First-principles data

| Formula | Case | Functional | Remark | Hopping barrier to a neighbouring vacant Ni site [eV] |
|---|---|---|---|---|
| Y atom occupying an Ni site in amorphous Ni50Ta50 | arithmetic mean over sites | DFT (r2SCAN) | not checked against measurements; a learned potential made the glass; only 1 site gave a value; sites were chosen for an easy hop of the host's atom | 0.27 |